Calculated properties

When Be2ZnCd2SSe4 (Cm) is calculated with r2SCAN, the E_f is -0.81 eV/atom.

When Zr10Ga2Cd3In intermetallic (Fmm2) is calculated with PET-OMat-S (machine-learned potential), the E_f is -0.22 eV/atom.

We ran vdW-DF-cx on CsVN2 (cesium vanadium nitride) (Fd-3m) and found that its E_f is -1.22 eV/atom.

We ran MACE-MPA-0 (machine-learned potential) on CsRb3OBr2 (Immm) and found that its E_f is -1.52 eV/atom.

When Ni2CuAl3 (P4/mmm) is calculated with PBEsol, the E_f is -0.54 eV/atom.

We ran PBEsol on BaCu2SnS4 (P3121) and found that its E_f is -0.86 eV/atom.

We ran r2SCAN on BaCa2Br6 (barium calcium bromide) (P-31m) and found that its E_f is -2.49 eV/atom.

We ran r2SCAN on BaNCOI (Pnma) and found that its E_f is -1.61 eV/atom.